| Formula | Symmetry | Functional | Result |
|---|---|---|---|
| CuSc2(P2O7)2 | P21/c, No. 14 | r2SCAN+U | average Bader charge of Cu 1.29 e; average Bader charge of Sc 2.23 e; average Bader charge of P 3.90 e; average Bader charge of O -1.53 e |
| LaPd4Al8 | I4/mmm | r2SCAN meta-GGA | theoretical bandgap energy 0.00 eV |